DFT results

BaMg2Sb2 (P-3m1) by diffusion Monte Carlo on cohesion (with LDA's fixed nodes, against r2SCAN) -> DMC correction to E_coh -0.08 eV per atom
orthorhombic beryllium silicon nitride by diffusion Monte Carlo on cohesion (with LDA's fixed nodes, against r2SCAN) -> DMC correction to E_coh -0.01 eV per atom
Mg3PN (R-3c) by diffusion Monte Carlo on cohesion (with LDA's fixed nodes, against r2SCAN) -> DMC correction to E_coh -0.11 eV per atom
calcium telluride (P63/mmc) by diffusion Monte Carlo on cohesion (with LDA's fixed nodes, against r2SCAN) -> DMC correction to E_coh -0.01 eV per atom
orthorhombic perovskite scandium aluminate by diffusion Monte Carlo on cohesion (with LDA's fixed nodes, against r2SCAN) -> DMC correction to E_coh 0.02 eV per atom
cubic dicalcium silicide by diffusion Monte Carlo on cohesion (with LDA's fixed nodes, against r2SCAN) -> DMC correction to E_coh -0.26 eV per atom
chalcopyrite MgSiN2 (I-42d) by diffusion Monte Carlo on cohesion (with LDA's fixed nodes, against r2SCAN) -> DMC correction to E_coh -0.03 eV per atom
Sr2Al2SiO7 (P21) by diffusion Monte Carlo on cohesion (with LDA's fixed nodes, against r2SCAN) -> DMC correction to E_coh 0.06 eV per atom